formula  space group  method  shortest distance from Rb to its first shell of neighbours [Å]  longest distance from Rb to its first shell of neighbours [Å]
KRb3Na2Ir2Br12  Cm  r²SCAN  3.530  3.752